DFT results

Crystal  Symmetry  Case  Functional  Remark  Result
KTP-type RbSnO(AsO4)  -  -  HSE06 hybrid DFT  -  calculated direct band gap 4.21 eV
NbBe4  I4/mmm, #139  -  r2SCAN meta-GGA  -  formation enthalpy -0.22 eV/atom
Bi2Se3  C2/m  interstitial C  r2SCAN+rVV10, against HSE06's band edges  -  donor transition level below the conduction band minimum 0.25 eV; distance of the deepest charge transition level from the closer band edge 0.32 eV
V4Ga2N  I41/amd, #141  -  r2SCAN+rVV10  -  modulus of elasticity in shear 91 GPa; Young's modulus E 230 GPa
AcTiO3  Pm-3m, #221  -  r2SCAN+rVV10  -  volume per atom 12.6 A^3/atom
Li3Cd2SbO6  C2/m, #12  -  r2SCAN meta-GGA  -  net spin moment 0.00 μ_B/atom
CuTa2Te4  C2/m, #12  -  r2SCAN meta-GGA  -  mass per unit volume 9.30 g/cm3; energy relative to competing phases 103 meV atom⁻¹; cohesive energy (E_coh) 4.41 eV/atom; DOS at E_F 0.46 per eV per atom
Ru7IrO16 (010) surface  Immm, #71  -  the study of adsorption in BEEF-vdW (on RPBE's structures)  -  BEEF-vdW error estimate for E_ads(H) 0.16 eV
Ca4Ti4O11  Pm  -  r2SCAN meta-GGA  -  compression modulus 162 GPa
Ca3SnSe4 (001) surface  Pmmm, #47  -  r2SCAN+rVV10  -  E_surf 0.58 J/m^2
TlSc4Se3  Cmmm, #65  -  r2SCAN meta-GGA  -  formation enthalpy -1.42 eV/atom
HfPtSi (112) surface  Pnma, #62  -  DFT-LDA  -  E_surf 2.29 J/m^2
Zr33Te31  Cm, #8  spin-paired calculation  r2SCAN meta-GGA  -  volume per atom 24.8 A^3/atom
MgCd2Te2S  Cmc21  -  the study of doping limits (r2SCAN+rVV10, against HSE06's band edges)  -  n-type dopability limit below the conduction-band minimum (CBM) -0.14 eV; p-type doping limit above the VBM -0.03 eV
LaAg8Te6  R-3, #148  -  r2SCAN+rVV10  -  net spin moment 0.00 μ_B/atom
Na3GdI2Br4 (001) surface  C2, #5  -  r2SCAN meta-GGA  may be polar  E_surf 0.29 J/m^2
Mg2OS (001) surface  Pmmn, #59  -  r2SCAN meta-GGA  -  ionization potential (IP) 5.45 eV
Hf4ZrMnSb2  I4/mcm, #140  -  r2SCAN meta-GGA  -  volume per atom 20.8 A^3/atom
ordered ZnTe0.5Se0.5  P3m1, #156  -  DD-r2SCANH with spin-orbit coupling  -  excess of the smallest direct bandgap over the fundamental bandgap at the DD-r2SCANH level 0.00 eV
lanarkite-type Pb2MoO5  -  -  G₀W₀@r2SCAN (with r2SCAN's spin-orbit coupling added)  -  minimum vertical band gap from one-shot GW with spin-orbit coupling 4.65 eV; smallest vertical gap minus band gap by single-shot GW including spin-orbit effects 0.29 eV
ordered In1.5Ga0.5O3  Ia-3, #206  interstitial aluminum (Al_i)  the study of a defect (r2SCAN, against HSE06's band edges)  -  defect formation energy for a midgap Fermi level, minimized over the allowed atomic chemical potentials -0.71 eV; interstitial formation energy at mid-gap (elemental reference) -4.38 eV
YCoAl2  Cmcm, #63  -  r2SCAN meta-GGA  -  Wulff shape elongation 1; flatness of the equilibrium crystal shape 1.23; proportion of the equilibrium particle surface occupied by the dominant facet type 22 %; weighted surface energy of the Wulff shape 1.558 J/m^2; nanoparticle formation energy (size 5 nm) -0.276 eV/atom; particle sphericity from the Wulff construction 0.95
BaTm2Te4  Pnma, #62  -  DD-r2SCANH  4f levels left out  calculated energy gap 1.73 eV
ordered TaTe0.5S1.5  P3m1, #156  -  r2SCAN meta-GGA  -  modulus of elasticity in shear 22 GPa; Young's modulus E 54 GPa